At the PBE+D3(BJ) level, a nanosheet of GaSe shows a lowest optical phonon at the zone centre (negative if imaginary) of 53.06 cm⁻¹.
At the MACE-MPA-0 (machine-learned potential) level, PbBiInTe₄ (I4̄m2) shows a lowest optical phonon at the zone centre (negative if imaginary) of -62.96 cm⁻¹.
At the SevenNet-0+D3(BJ) (machine-learned potential) level, ScAlO₃ (C2/m) shows a lowest optical phonon at the zone centre (negative if imaginary) of 99.64 cm⁻¹.
According to PET-OMAD-S (machine-learned potential), GeF₂ (Pnma) has a lowest optical phonon at the zone centre (negative if imaginary) of -84.16 cm⁻¹.
According to GFN1-xTB (tight binding), ordered PbSe₀.₅Te₀.₅ (R3̄m) (-0.5% (0001) biaxial strain) has a lowest optical phonon at the zone centre (negative if imaginary) of -39.00 cm⁻¹.
According to PET-MAD-S 1.6 (machine-learned potential), Zn₂Bi (I4₁/amd) has a lowest optical phonon at the zone centre (negative if imaginary) of 23.77 cm⁻¹.
According to MACE-MPA-0 (machine-learned potential), ordered In₀.₇₅Ga₀.₂₅As (Cm) has a lowest optical phonon at the zone centre (negative if imaginary) of 46.88 cm⁻¹.
According to DFT (PBE), Li₂InGaO₄ (P6̄m2) has a lowest optical phonon at the zone centre (negative if imaginary) of -148.3 cm⁻¹.
At the PET-MAD-S 1.6 (machine-learned potential) level, ordered In₀.₆Al₀.₄P (R3m) shows a lowest optical phonon at the zone centre (negative if imaginary) of 42.74 cm⁻¹.
According to PBE+D3(BJ), MoAs2 (I4/mmm) has a lowest optical phonon at the zone centre (negative if imaginary) of 144.9 cm⁻¹.
At the DFT (PBEsol) level, ordered Zr₀.₅Hf₀.₅C (R3̄m) shows a lowest optical phonon at the zone centre (negative if imaginary) of 165.5 cm⁻¹.
According to DFT (PBEsol), a nanosheet of PtO₂ (ε_biax = +1.6% in plane) has a lowest optical phonon at the zone centre (negative if imaginary) of 484.8 cm⁻¹.
At the DFT-LDA level, a nanosheet of Sb₂Te₃ (ε_biax = -1% in plane) shows a lowest optical phonon at the zone centre (negative if imaginary) of 49.27 cm⁻¹.
At the DFT-LDA level, CdI2-type HfSe₂ (-1.5% (0001) biaxial strain) shows a lowest optical phonon at the zone centre (negative if imaginary) of 99.14 cm⁻¹.
At the PET-OMat-S (machine-learned potential) level, LaYRh₆Al₄ (P6/mmm) shows a lowest optical phonon at the zone centre (negative if imaginary) of 17.72 cm⁻¹.
According to PET-OMAD-S (machine-learned potential), GaZn (P-6m2) (remark: doubtful: it relaxed to a cell whose proportions differ from the given one's by over 8%) has a lowest optical phonon at the zone centre (negative if imaginary) of 43.03 cm⁻¹.
According to r2SCAN meta-GGA, ordered GaP₀.₇₅Sb₀.₂₅ (Cm) has a lowest optical phonon at the zone centre (negative if imaginary) of 60.46 cm⁻¹.
At the DFT (PBEsol) level, ordered Mg₀.₅Hg₀.₅Se (R3m) shows a lowest optical phonon at the zone centre (negative if imaginary) of 30.92 cm⁻¹.
At the PET-OMat-S (machine-learned potential) level, ZnNiTi₂O₆ (R3) shows a lowest optical phonon at the zone centre (negative if imaginary) of 132.5 cm⁻¹.
According to PET-OMAD-S (machine-learned potential), Al₇P₄As₃ (Cm) has a lowest optical phonon at the zone centre (negative if imaginary) of 74.05 cm⁻¹.
At the SevenNet-l3i5 (machine-learned potential) level, Ni₄Cd₃Si₃ (Pm) shows a lowest optical phonon at the zone centre (negative if imaginary) of 61.82 cm⁻¹.
According to DFT (PBEsol), a nanosheet of WSSe (+1% in-plane uniaxial strain perpendicular to the shortest lattice vector) has a lowest optical phonon at the zone centre (negative if imaginary) of 111.2 cm⁻¹.
According to MACE-MPA-0 (machine-learned potential), Fe2CoNi (P3m1) has a lowest optical phonon at the zone centre (negative if imaginary) of 67.81 cm⁻¹.
At the DFT (PBE) level, tetragonal GeO₂ (+2% (100) biaxial strain) shows a lowest optical phonon at the zone centre (negative if imaginary) of 169.9 cm⁻¹.